Calculated properties

La2AgAu [Pmc21] by r2SCAN -> interband ε2 (3 eV) 8.4, interband ε2 (5 eV) 5.7
Sc6PdSb2 [P-62m] by r2SCAN -> interband ε2 (3 eV) 11, interband ε2 (5 eV) 7.6
Ti3Ta2Mo3 [Immm] by r2SCAN -> interband ε2 (3 eV) 17, interband ε2 (5 eV) 17
Pd8Ag [I4/mmm] by r2SCAN -> interband ε2 (0.5 eV) 82, interband ε2 (0.75 eV) 51, interband ε2 (1 eV) 41, interband ε2 (1.25 eV) 31, interband ε2 (1.5 eV) 25, interband ε2 (2 eV) 18
Ca2Ir3AuGe4 [P-4m2] by r2SCAN -> interband ε2 (0.5 eV) 76, interband ε2 (0.75 eV) 59, interband ε2 (1 eV) 46, interband ε2 (1.25 eV) 39, interband ε2 (1.5 eV) 26, interband ε2 (2 eV) 9.2
La4CNCl2 [P2/m] by r2SCAN -> interband ε2 (0.5 eV) 25, interband ε2 (0.75 eV) 24, interband ε2 (1 eV) 14, interband ε2 (1.25 eV) 11, interband ε2 (1.5 eV) 11, interband ε2 (2 eV) 4.2
TiCoB [Pnma] by r2SCAN -> interband ε2 (3 eV) 18, interband ε2 (5 eV) 11
Y3Au4 [R-3] by r2SCAN -> interband ε2 (0.5 eV) 128, interband ε2 (0.75 eV) 82, interband ε2 (1 eV) 44, interband ε2 (1.25 eV) 27, interband ε2 (1.5 eV) 21, interband ε2 (2 eV) 11
La2IrPt3Si4 [P-4m2] by r2SCAN -> interband ε2 (3 eV) 14, interband ε2 (5 eV) 9.7
MgPdPtGa [F-43m] by r2SCAN -> interband ε2 (3 eV) 6.4, interband ε2 (5 eV) 6.8
SrPt3Ge2 [P6/mmm] by r2SCAN -> interband ε2 (0.5 eV) 51, interband ε2 (0.75 eV) 41, interband ε2 (1 eV) 26, interband ε2 (1.25 eV) 23, interband ε2 (1.5 eV) 17, interband ε2 (2 eV) 12
PtCu2Au3 [C2/m] by r2SCAN -> interband ε2 (3 eV) 9.5, interband ε2 (5 eV) 5.5